We ran optB88-vdW on rev-vdW-DF2 geometries on an ordered monolayer of the carboxylic acid C13H26O2 (R-COOH → RCOO* + H*, R = dodecyl, H* on a surface anion) on unpassivated (110) face of rutile-structured GeO2 (4.2 molecules per square nanometre, with 3 in the computational cell) (remark: this kind of calculation missed its lab check; sensitive to the slab's thickness; such changes were mostly too negative; protons moved, so the layer isn't quite the equation's product) and found that its ΔWF upon coating (vacuum-level offset, band bending not included) is -2.49 eV.
We ran optB88-vdW on rev-vdW-DF2 geometries on an ordered monolayer of the thiol C6H6S (R-SH → RS* + ½ H2, R = phenyl) on bare Rh(111) (4.02 molecules per nm², 2 per cell) (remark: this kind of calculation missed its lab check; such changes were mostly too negative; noisy by about 0.05 eV; a ring has leant over, and binds through its carbons) and found that its Φ_coated − Φ_uncoated is -1.86 eV.